First-principles data

When rhombohedral Sb2MnFeO6 (space group R3, No. 146) (+2% uniaxial strain along [0001]) is calculated with GGA-PBEsol, the electronic DOS in a window of about ±0.2 eV centered on the Fermi energy is 0.329 states/eV per atom, the spin polarization near the Fermi level is -100 %, the largest on-site spin moment is 3.643 Bohr magnetons, the ΔE vs. the undeformed cell is 0.965 meV atom⁻¹ and the σ_uniaxial (tensile > 0) is 1.654 GPa.
We ran rev-vdW-DF2 on tetragonal Sr2NbTiO6 (space group P4/mmm, No. 123) (+4.5% biaxial strain in the (100) plane) and found that its electronic DOS in a window of about ±0.2 eV centered on the Fermi energy is 0.224 states/eV per atom, its ΔE vs. the undeformed cell is 54.72 meV atom⁻¹ and its mean in-plane stress σ∥ (positive = tensile) is 13.78 GPa.
We ran GGA-PBE on monoclinic CuBr2 (space group P21/c, No. 14) and found that its electronic DOS in a window of about ±0.2 eV centered on the Fermi energy is 0.641 states/eV per atom.
When hexagonal SiC (space group P63/mmc, No. 194) is calculated with GGA-PBE, the electronic DOS in a window of about ±0.2 eV centered on the Fermi energy is 0.119 states/eV per atom and the relative energy E_rel (reference: P63mc structure) is 784.9 meV atom⁻¹.
We ran GGA-PBEsol on rutile VO2 and found that its electronic DOS in a window of about ±0.2 eV centered on the Fermi energy is 0.522 states/eV per atom, its spin polarization near the Fermi level is 93.39 % and its largest on-site spin moment is 0.834 Bohr magnetons.
We ran DFT-LDA on tetragonal CdO (space group P4/nmm, No. 129) (on the lattice of SnO) and found that its electronic DOS in a window of about ±0.2 eV centered on the Fermi energy is 0.612 states/eV per atom.
We ran DFT-LDA on an ultrathin sheet of ScGeGaTe4 and found that its electronic DOS in a window of about ±0.2 eV centered on the Fermi energy is 0.356 states/eV per atom.
We ran WC on In4AlPSb4 (space group P4mm) (at 8 GPa) (remark: doubtful) and found that its electronic DOS in a window of about ±0.2 eV centered on the Fermi energy is 0.475 states/eV per atom.
We ran vdW-DF-cx on L12 MnPt3 (space group Pm-3m, No. 221) and found that its electronic DOS in a window of about ±0.2 eV centered on the Fermi energy is 0.815 states/eV per atom, its average band velocity magnitude at EF is 3.914 10⁵ m/s, its spin polarization near the Fermi level is 21.57 % and its largest on-site spin moment is 3.737 Bohr magnetons. In experiments on MnPt3 (Pm-3m), the ordered moment is 3.6 μB (Cu3Au type, for Mn, 77 K, atomically ordered).
When orthorhombic PbSi3C2Ge2 (space group Cmm2, No. 35) (at 5 GPa) is calculated with DFT-LDA, the electronic DOS in a window of about ±0.2 eV centered on the Fermi energy is 0.257 states/eV per atom.
We ran WC+SOC on L10 NiCu (space group P4/mmm) (remark: doubtful: the average over energy may be far from the value at the Fermi level itself, and can even change the other way) and found that its electronic DOS in a window of about ±0.2 eV centered on the Fermi energy is 1.404 states/eV per atom.
When rhombohedral Fe2PtNi (space group R3m, No. 160) is calculated with GGA-PBEsol, the electronic DOS in a window of about ±0.2 eV centered on the Fermi energy is 1.032 states/eV per atom, the average band velocity magnitude at EF is 2.813 10⁵ m/s and the largest on-site spin moment is 2.705 Bohr magnetons.